DFT results

Compound, Space group, Theory, Result
TaRhSi, Pnma, r2SCAN, field gradient Vzz (Ta) -11.6 ×10²¹ V/m²; field gradient's asymmetry (Ta) 0.30; quadrupole coupling size (Ta) 891 MHz; highest NQR line (Ta) 189 MHz; field gradient Vzz (Rh) 1.47 ×10²¹ V/m²; field gradient's asymmetry (Rh) 0.22
Y3Pd5Al, Imma, r2SCAN, field gradient Vzz (Al) 0.51 ×10²¹ V/m²; field gradient's asymmetry (Al) 0.63; quadrupole coupling size (Al) 1.80 MHz; highest NQR line (Al) 0.505 MHz
Rb2PdTe2, Immm, r2SCAN+rVV10, field gradient Vzz (Rb) 3.64 ×10²¹ V/m²; field gradient's asymmetry (Rb) 0.40; quadrupole coupling size (Rb) 11.8 MHz; highest NQR line (Rb) 6.03 MHz; field gradient Vzz (Te) -30.7 ×10²¹ V/m²; field gradient's asymmetry (Te) 0.01
Na2Y3(TeO3)4Cl3, C2/c, r2SCAN, field gradient Vzz (Na) -1.20 ×10²¹ V/m²; field gradient's asymmetry (Na) 0.95; quadrupole coupling size (Na) 3.02 MHz; highest NQR line (Na) 1.72 MHz
AgBiF4, I41/amd, r2SCAN, field gradient Vzz (F) 3.63 ×10²¹ V/m²; field gradient's asymmetry (F) 0.58
thallium calcium bromide (TlCaBr3), Cmcm, r2SCAN+rVV10, field gradient Vzz (Tl) 2.61 ×10²¹ V/m²; field gradient's asymmetry (Tl) 0.82; field gradient Vzz (Ca) 0.53 ×10²¹ V/m²; field gradient's asymmetry (Ca) 0.44; quadrupole coupling size (Ca) 0.523 MHz; highest NQR line (Ca) 0.110 MHz
SrPd4CuSb2, R-3m, r2SCAN, field gradient Vzz (Sr) -0.74 ×10²¹ V/m²; field gradient's asymmetry (Sr) 0.00; quadrupole coupling size (Sr) 5.49 MHz; highest NQR line (Sr) 0.915 MHz; field gradient Vzz (Cu) -1.44 ×10²¹ V/m²; field gradient's asymmetry (Cu) 0.00
Na4CuAuP2, C2/m, r2SCAN, field gradient Vzz (Na) -0.62 ×10²¹ V/m²; field gradient's asymmetry (Na) 0.42; quadrupole coupling size (Na) 1.56 MHz; highest NQR line (Na) 0.805 MHz; field gradient Vzz (Cu) -8.85 ×10²¹ V/m²; field gradient's asymmetry (Cu) 0.41
La4MgIn2, R-3m, r2SCAN, field gradient Vzz (Mg) -0.23 ×10²¹ V/m²; field gradient's asymmetry (Mg) 0.00; quadrupole coupling size (Mg) 1.11 MHz; highest NQR line (Mg) 0.334 MHz; field gradient Vzz (In) -1.32 ×10²¹ V/m²; field gradient's asymmetry (In) 0.00
RbCeVO5, C2/c, r2SCAN, field gradient Vzz (Rb) -4.90 ×10²¹ V/m²; field gradient's asymmetry (Rb) 0.94; quadrupole coupling size (Rb) 15.8 MHz; highest NQR line (Rb) 9.00 MHz; field gradient Vzz (Ce) 19.0 ×10²¹ V/m²; field gradient's asymmetry (Ce) 0.96
SrCaPdAl, R3m, r2SCAN+rVV10, field gradient Vzz (Sr) -1.68 ×10²¹ V/m²; field gradient's asymmetry (Sr) 0.00; quadrupole coupling size (Sr) 12.4 MHz; highest NQR line (Sr) 2.07 MHz; field gradient Vzz (Ca) 0.43 ×10²¹ V/m²; field gradient's asymmetry (Ca) 0.00
CdGe(PO4)2, C2/m, r2SCAN, field gradient Vzz (P) -3.10 ×10²¹ V/m²; field gradient's asymmetry (P) 0.06
CaYAg2, P4/mmm, r2SCAN, field gradient Vzz (Ca) 0.92 ×10²¹ V/m²; field gradient's asymmetry (Ca) 0.00; quadrupole coupling size (Ca) 0.911 MHz; highest NQR line (Ca) 0.195 MHz; field gradient Vzz (Y) -1.55 ×10²¹ V/m²; field gradient's asymmetry (Y) 0.00
NiTeSe, Pmn21, r2SCAN, field gradient Vzz (Ni) 1.69 ×10²¹ V/m²; field gradient's asymmetry (Ni) 0.69; quadrupole coupling size (Ni) 6.60 MHz; highest NQR line (Ni) 3.55 MHz; field gradient Vzz (Te) 56.0 ×10²¹ V/m²; field gradient's asymmetry (Te) 0.23
YCr(PO4)2, P-3m1, r2SCAN+U, field gradient Vzz (P) -2.28 ×10²¹ V/m²; field gradient's asymmetry (P) 0.00
Hf6PtAl2, P-62m, r2SCAN, field gradient Vzz (Al) 3.32 ×10²¹ V/m²; field gradient's asymmetry (Al) 0.00; quadrupole coupling size (Al) 11.8 MHz; highest NQR line (Al) 3.53 MHz
Sc6InS4, Cmcm, r2SCAN, field gradient Vzz (In) 8.14 ×10²¹ V/m²; field gradient's asymmetry (In) 0.09; quadrupole coupling size (In) 152 MHz; highest NQR line (In) 25.3 MHz
LaRhP, P213, r2SCAN, field gradient Vzz (P) -0.53 ×10²¹ V/m²; field gradient's asymmetry (P) 0.00
Ta4GeC2N, P-6m2, r2SCAN, field gradient Vzz (N) -0.27 ×10²¹ V/m²; field gradient's asymmetry (N) 0.00; quadrupole coupling size (N) 0.134 MHz; highest NQR line (N) 0.101 MHz
Na3ReCl7, Cm, r2SCAN+rVV10, field gradient Vzz (Re) 6.01 ×10²¹ V/m²; field gradient's asymmetry (Re) 0.08; quadrupole coupling size (Re) 282 MHz; highest NQR line (Re) 84.4 MHz
andradite (Ca3Fe2Si3O12), -, r2SCAN+U, field gradient Vzz (Si) -1.57 ×10²¹ V/m²; field gradient's asymmetry (Si) 0.00; field gradient Vzz (O) 6.49 ×10²¹ V/m²; field gradient's asymmetry (O) 0.45; quadrupole coupling size (O) 4.02 MHz; highest NQR line (O) 1.16 MHz
BaLa3(BO3)4, R32, r2SCAN, field gradient Vzz (Ba) -6.22 ×10²¹ V/m²; field gradient's asymmetry (Ba) 0.00; quadrupole coupling size (Ba) 35.5 MHz; highest NQR line (Ba) 17.7 MHz; field gradient Vzz (La) -9.75 ×10²¹ V/m²; field gradient's asymmetry (La) 0.17
TiNb2S4, C2/m, r2SCAN, field gradient Vzz (Ti) -2.36 ×10²¹ V/m²; field gradient's asymmetry (Ti) 0.12; quadrupole coupling size (Ti) 14.1 MHz; highest NQR line (Ti) 3.01 MHz; field gradient Vzz (Nb) -3.47 ×10²¹ V/m²; field gradient's asymmetry (Nb) 0.21
Ca2InRuO6, P21/c, r2SCAN, field gradient Vzz (Ca) -2.52 ×10²¹ V/m²; field gradient's asymmetry (Ca) 0.36; quadrupole coupling size (Ca) 2.49 MHz; highest NQR line (Ca) 0.526 MHz; field gradient Vzz (In) -2.28 ×10²¹ V/m²; field gradient's asymmetry (In) 0.50
BaSrSeF2, P4mm, r2SCAN+rVV10, field gradient Vzz (Ba) 11.8 ×10²¹ V/m²; field gradient's asymmetry (Ba) 0.00; quadrupole coupling size (Ba) 67.6 MHz; highest NQR line (Ba) 33.8 MHz; field gradient Vzz (Sr) 1.77 ×10²¹ V/m²; field gradient's asymmetry (Sr) 0.00
RbAgBe2F6, C2/c, r2SCAN, field gradient Vzz (Rb) 0.42 ×10²¹ V/m²; field gradient's asymmetry (Rb) 0.19; quadrupole coupling size (Rb) 1.34 MHz; highest NQR line (Rb) 0.675 MHz; field gradient Vzz (Ag) 6.82 ×10²¹ V/m²; field gradient's asymmetry (Ag) 0.15
Cs2TlLaF6, P21/c, r2SCAN, field gradient Vzz (La) 2.59 ×10²¹ V/m²; field gradient's asymmetry (La) 0.18; quadrupole coupling size (La) 12.9 MHz; highest NQR line (La) 2.75 MHz
TlPbSbBr6, P-31c, r2SCAN+rVV10, field gradient Vzz (Tl) 1.45 ×10²¹ V/m²; field gradient's asymmetry (Tl) 0.00; field gradient Vzz (Pb) 2.99 ×10²¹ V/m²; field gradient's asymmetry (Pb) 0.00; field gradient Vzz (Sb) 0.22 ×10²¹ V/m²; field gradient's asymmetry (Sb) 0.00
La3Cu4Sb4O2, I4/mmm, r2SCAN, field gradient Vzz (Cu) -2.70 ×10²¹ V/m²; field gradient's asymmetry (Cu) 0.59; quadrupole coupling size (Cu) 14.3 MHz; highest NQR line (Cu) 7.58 MHz; field gradient Vzz (O) 0.01 ×10²¹ V/m²
C7H7ClCuNO, P21/c, r2SCAN+rVV10, field gradient Vzz (Cl) -7.06 ×10²¹ V/m²; field gradient's asymmetry (Cl) 0.44; quadrupole coupling size (Cl) 13.9 MHz; highest NQR line (Cl) 7.19 MHz
HfZrCS, P-3m1, r2SCAN, field gradient Vzz (Hf) 2.12 ×10²¹ V/m²; field gradient's asymmetry (Hf) 0.00; quadrupole coupling size (Hf) 173 MHz; highest NQR line (Hf) 37.1 MHz; field gradient Vzz (Zr) 1.17 ×10²¹ V/m²; field gradient's asymmetry (Zr) 0.00
GeSeF, C2/m, r2SCAN+rVV10, field gradient Vzz (F) 15.3 ×10²¹ V/m²; field gradient's asymmetry (F) 0.03